An iridium substitutional on zirconium (IrZr) in monoclinic ZrO2 [No. 14] (charge +1, spin 1, about C1 symmetry, nucleus: Zr with 7 O at 2.04 to 2.39 Å, 3.37 Å from the atom with the most spin) was studied in hybrid DFT (HSE06) (remark: hardly checked against measurements for such a metal; the ground state is unsure; the isotropic part is numerically unsure by about 3 MHz; the isotropic part lacks core polarization), where its ⁹¹Zr hyperfine interaction tensor eigenvalue closest to zero equals -7.22 MHz, its A(⁹¹Zr) principal value (middle in magnitude) equals -7.66 MHz and its A(⁹¹Zr) principal value (largest in magnitude) equals -10.6 MHz.
Within hybrid DFT (HSE06), P on Si's site next to a vacancy of O in ZrSiO4 [I41/amd] (charge 0, spin 1/2, about Cs symmetry, nucleus: Zr with 7 O at 2.15 to 2.29 Å, with the most spin) (remark: hardly checked against measurements for such a metal; much of the isotropic part may be the PAW potential's error; the isotropic part is numerically unsure by about 3 MHz; the orbital term is left out, and may be large; the isotropic part lacks core polarization) is found to have a ⁹¹Zr hyperfine interaction tensor eigenvalue closest to zero of 7.92 MHz, an A(⁹¹Zr) principal value (middle in magnitude) of 39.5 MHz and an A(⁹¹Zr) principal value (largest in magnitude) of 71.1 MHz.
Within hybrid DFT (HSE06), the aluminum–fluorine complex (AlHf–FO) in ordered Hf0.5Zr0.5O2 [No. 7] (polar orthorhombic phase, Hf and Zr in alternate (001) planes, charge -1, spin 1/2, on the O site with 2 Hf and 1 Zr at a mean 2.11 Å, about C1 symmetry, nucleus: Zr with 7 O at 2.04 to 2.30 Å, 3.55 Å from the atom with the most spin) (remark: hardly checked against measurements for such a metal; much of the isotropic part may be the PAW potential's error; the isotropic part is numerically unsure by about 3 MHz; the orbital term is left out, and may be large; the isotropic part lacks core polarization) is found to have a ⁹¹Zr hyperfine interaction tensor eigenvalue closest to zero of -8.29 MHz, an A(⁹¹Zr) principal value (middle in magnitude) of -9.49 MHz and an A(⁹¹Zr) principal value (largest in magnitude) of -10.6 MHz.
The carbon–zirconium complex (CSi–ZrSi) in alpha-quartz SiO2 (charge +1, spin 1/2, about C1 symmetry, nucleus: Zr with 4 O at 1.90 to 2.07 Å, part of the defect, 2.98 Å from the atom with the most spin) was studied in hybrid DFT (HSE06) (remark: the isotropic part is numerically unsure by about 3 MHz; the isotropic part lacks core polarization), where its ⁹¹Zr hyperfine interaction tensor eigenvalue closest to zero equals 0.64 MHz, its A(⁹¹Zr) principal value (middle in magnitude) equals 0.84 MHz and its A(⁹¹Zr) principal value (largest in magnitude) equals 0.91 MHz.
In on Hf's site next to Zr on Hf's site in monoclinic HfO2 [P21/c] (charge +1, spin 1, about C1 symmetry, nucleus: Zr with 7 O at 2.04 to 2.22 Å, part of the defect, 2.15 Å from the atom with the most spin) was studied in hybrid DFT (HSE06) (remark: the isotropic part is numerically unsure by about 3 MHz; the isotropic part lacks core polarization), where its ⁹¹Zr hyperfine interaction tensor eigenvalue closest to zero equals 4.60 MHz, its A(⁹¹Zr) principal value (middle in magnitude) equals 5.27 MHz and its A(⁹¹Zr) principal value (largest in magnitude) equals 5.67 MHz.